## ordered CuI0.5Cl0.5 (space group P-4m2)
DFT-r2SCAN results
remark: doubtful: the cell and its end members may not have kept one structure
alloy formation enthalpy from the F-43m parent compounds CuI and CuCl: 24.61 meV/atom